Crystal & Symmetry & System & Method & Result \\
\hline
rhombohedral Cr$_{2}$Se$_{3}$ & R$\bar{3}$ & (0001) plane strained biaxially by +2.4%, remaining dimensions unchanged & PBE & mean NN distance 2.560 Å; minimum first-shell coordination distance d$_{min}$ of Cr 2.555 Å; longest Cr bond length in the first coordination shell 2.586 Å \\
Ta2W2C3N & Fmm2 & -4.5% biaxial strain in the (001) plane, other dimensions held & PBE & mean NN distance 2.143 Å; minimum first-shell coordination distance d$_{min}$ of N 2.155 Å; longest N bond length in the first coordination shell 2.173 Å \\
InSe & - & freestanding sheet, +1% equibiaxial in-plane strain & PBE & mean NN distance 2.692 Å; separation of the outermost nuclei along the surface normal 5.338 Å; minimum first-shell coordination distance d$_{min}$ of In 2.692 Å; longest In bond length in the first coordination shell 2.829 Å \\
YZnIn & Imma & +3% axial strain along [010] at fixed cross-section & PBE & mean NN distance 2.994 Å; minimum first-shell coordination distance d$_{min}$ of In 2.894 Å; longest In bond length in the first coordination shell 3.427 Å \\
TiMoS$_{2}$Se$_{2}$ & P3m1 & lattice parameters set to WMoS$_{2}$Se$_{2}$ values & PBE+D3(BJ) & mean NN distance 2.435 Å; average Ti-site bond length (6 nearest neighbors) 2.456 Å \\
Li$_{2}$BiAsF$_{12}$ & P$\bar{1}$ & +1% axial strain along [001] at fixed cross-section & PBE & mean NN distance 1.915 Å; minimum first-shell coordination distance d$_{min}$ of Li 2.007 Å; longest Li bond length in the first coordination shell 2.153 Å \\
Zr$_{3}$CN & R$\bar{3}$ & +1.6% axial strain along [0001] at fixed cross-section & r2SCAN & mean NN distance 2.305 Å; minimum first-shell coordination distance d$_{min}$ of N 2.304 Å; longest N bond length in the first coordination shell 2.336 Å \\
monoclinic HfO$_{2}$ & - & (100) plane strained biaxially by -1.5%, remaining dimensions unchanged & PBE & mean NN distance 2.078 Å; minimum first-shell coordination distance d$_{min}$ of Hf 2.048 Å; longest Hf bond length in the first coordination shell 2.236 Å \\